DFT results

HSE06 predicts that Mg3HgSe4 [P-43m] has a calculated band gap Eg of 2.33 eV.

HSE06 gives InTiTaO6 [P-31c] a calculated band gap Eg of 4.22 eV.

HSE06 gives NaPuF5 [P-1] a calculated band gap Eg of 3.35 eV.

HSE06 predicts that CsGdMo2O8 [P2/c] has a calculated band gap Eg of 5.05 eV.

r2SCAN gives YAuO3 [P21/m] a calculated band gap Eg of 1.46 eV.

HSE06 predicts that Na3Y3(BO3)4 [P6_3mc] has a calculated band gap Eg of 4.66 eV.

r2SCAN predicts that La4Cu3Si [Pmm2] has a calculated band gap Eg of 0.00 eV.

r2SCAN gives Ac3CuGa2O9 [P-3m1] a calculated band gap Eg of 0.63 eV.

r²SCAN+U predicts that RbCaTiF6 [Imma] has a calculated band gap Eg of 2.08 eV.

r2SCAN gives WFe5Al2 [I4/mmm] a calculated band gap Eg of 0.00 eV.

HSE06 predicts that Y2Co2O7 [R-3] has a calculated band gap Eg of 1.97 eV.

HSE06 gives RaIrCl6 [C2/c] a calculated band gap Eg of 1.32 eV.

HSE06 gives Ba6AsSe2Br3 [C2/m] a calculated band gap Eg of 0.00 eV.

HSE06 predicts that NaInCl2F2 [P2/c] has a calculated band gap Eg of 4.97 eV.

HSE06 predicts that Zn3Sb2 [P-42_1m] has a calculated band gap Eg of 0.00 eV.

HSE06 gives Nb2Co2AlBi [I-42d] a calculated band gap Eg of 1.27 eV.

HSE06 gives Th2PuSe3 [P-3m1] a calculated band gap Eg of 0.00 eV.

HSE06 predicts that RbLi2Cd2F7 [I4/mmm] has a calculated band gap Eg of 5.44 eV.

r²SCAN+rVV10 predicts that C17H14FeO3 [P-1] has a calculated band gap Eg of 2.55 eV.

r2SCAN predicts that EuGa2Al2 [I4/mmm] has a calculated band gap Eg of 0.00 eV.

HSE06 predicts that KNa2LiFe2Ti2Si8O24 [Cc] has a calculated band gap Eg of 2.53 eV.

HSE06 gives PdGeS [Pca2_1] a calculated band gap Eg of 0.47 eV.

HSE06 gives UH8C14O6 [C2/m] a calculated band gap Eg of 2.74 eV.

r2SCAN predicts that Y2AgGa [Amm2] has a calculated band gap Eg of 0.00 eV.